CCSD(T)//ωB97X-D3(BJ) gives the gas-phase dissociation CHF2CF2CHF2 → CHF2CF2 + CHF2 (parent molecule: 1,1,2,2,3,3-hexafluoropropane) (remark: not checked against measurements) a bond cleavage energy at 0 K of 4.01 eV.
CCSD(T)//ωB97X-D3(BJ) predicts that the gas-phase dissociation PGMEA → CH3OCH2CH(O)CH3 + CH3CO (parent molecule: 1-methoxy-2-propyl acetate) (remark: not checked against measurements) has a bond cleavage energy at 0 K of 4.31 eV.
ωB97M-V//ωB97X-D3(BJ) gives the gas-phase dissociation Ti(OMe)4(SMe2) → Ti(OMe)3(SMe2) + OCH3 (remark: not checked against measurements) a bond cleavage energy at 0 K of 3.75 eV.
ωB97M-V//ωB97X-D3(BJ) predicts that the gas-phase dissociation CoCp(CO)(SMe2) → Co(CO)(SMe2) + Cp (remark: not checked against measurements; the double hybrid and the other functionals disagree; a ground state's spin is unsure) has a bond cleavage energy at 0 K of 3.05 eV.
CCSD(T)//ωB97X-D3(BJ) gives the dissociation of TiCl3(NSi2H6) into TiCl2(NSi2H6) and Cl in the gas phase (remark: not checked against measurements; some of this molecule's thresholds have a large triples correction) a bond cleavage energy at 0 K of 4.20 eV.
B2GP-PLYP-D3(BJ)//ωB97X-D3(BJ) gives the gas-phase dissociation Nb(O)Et3 → Nb(O)Et2 + C2H5 (remark: not checked against measurements) a bond cleavage energy at 0 K of 2.74 eV.
CCSD(T)//ωB97X-D3(BJ) predicts that the gas-phase dissociation CuCp(OH2) → CuCp + H2O (remark: not checked against measurements) has a bond cleavage energy at 0 K of 0.96 eV.
CCSD(T)//ωB97X-D3(BJ) predicts that gas-phase Ru(CO)3(OH2) fragmentation yielding Ru(CO)3 and H2O (remark: not checked against measurements; some of this molecule's thresholds have a large triples correction) has a bond cleavage energy at 0 K of 0.99 eV.